rhombohedral Ni2O6SnZr in R3, rhombohedral (absolute temperature 600 K) was studied in r2SCAN+U, where its cubic-to-harmonic force ratio in percent at classical thermal displacements equals 21, its percent 4-phonon contribution to τ⁻¹ of heat-carrying phonons equals 7 and its coherence contribution to lattice thermal conductivity in percent equals 9.

Within r2SCAN+rVV10, LaScSe3 in Pnma (at 600 K) is found to have a cubic-to-harmonic force ratio in percent at classical thermal displacements of 24, a percent 4-phonon contribution to τ⁻¹ of heat-carrying phonons of 15 and a coherence contribution to lattice thermal conductivity in percent of 30.

Within r2SCAN, Sc2(SeO3)(SeO4)(TeO3) in P21/c (at 300 K) is found to have a cubic-to-harmonic force ratio in percent at classical thermal displacements of 16, a percent 4-phonon contribution to τ⁻¹ of heat-carrying phonons of 31 and a coherence contribution to lattice thermal conductivity in percent of 49.

Within r2SCAN, tetragonal Bi2BrO4Tb in P4/mmm, tetragonal (absolute temperature 300 K) is found to have a cubic-to-harmonic force ratio in percent at classical thermal displacements of 15, a percent 4-phonon contribution to τ⁻¹ of heat-carrying phonons of 11 and a coherence contribution to lattice thermal conductivity in percent of 3.

tetragonal Ag2Cu2O3 in I41/amd, tetragonal (absolute temperature 300 K) was studied in r2SCAN, where its cubic-to-harmonic force ratio in percent at classical thermal displacements equals 20, its percent 4-phonon contribution to τ⁻¹ of heat-carrying phonons equals 14 and its coherence contribution to lattice thermal conductivity in percent equals 8.

Within r2SCAN, Sr3Zn2P4 in C2/m (at 600 K) is found to have a cubic-to-harmonic force ratio in percent at classical thermal displacements of 29, a percent 4-phonon contribution to τ⁻¹ of heat-carrying phonons of 10 and a coherence contribution to lattice thermal conductivity in percent of 11.

Within r2SCAN, trigonal N2SeTh2 in P-3m1, trigonal (absolute temperature 600 K) is found to have a cubic-to-harmonic force ratio in percent at classical thermal displacements of 17, a percent 4-phonon contribution to τ⁻¹ of heat-carrying phonons of 11 and a coherence contribution to lattice thermal conductivity in percent of 2.

Within r2SCAN, tetragonal Ca2MgN4Np in I4/mmm, tetragonal (absolute temperature 300 K) is found to have a cubic-to-harmonic force ratio in percent at classical thermal displacements of 12, a percent 4-phonon contribution to τ⁻¹ of heat-carrying phonons of 8 and a coherence contribution to lattice thermal conductivity in percent of 4.

RbSmTe2 in R-3m (at 300 K) was studied in r2SCAN+rVV10, where its cubic-to-harmonic force ratio in percent at classical thermal displacements equals 23, its percent 4-phonon contribution to τ⁻¹ of heat-carrying phonons equals 12 and its coherence contribution to lattice thermal conductivity in percent equals 3.

Within r2SCAN, tetragonal AgBa2O4Sc in P4/mmm, tetragonal (absolute temperature 300 K) is found to have a cubic-to-harmonic force ratio in percent at classical thermal displacements of 17, a percent 4-phonon contribution to τ⁻¹ of heat-carrying phonons of 11 and a coherence contribution to lattice thermal conductivity in percent of 8.

Within r2SCAN+rVV10, Ga4SnSb2Te in I-42m (at 600 K) is found to have a cubic-to-harmonic force ratio in percent at classical thermal displacements of 25, a percent 4-phonon contribution to τ⁻¹ of heat-carrying phonons of 22 and a coherence contribution to lattice thermal conductivity in percent of 3.

Within r2SCAN+rVV10, triclinic FeIn2Se3Te in P1, triclinic (absolute temperature 600 K) is found to have a cubic-to-harmonic force ratio in percent at classical thermal displacements of 29, a percent 4-phonon contribution to τ⁻¹ of heat-carrying phonons of 20 and a coherence contribution to lattice thermal conductivity in percent of 6.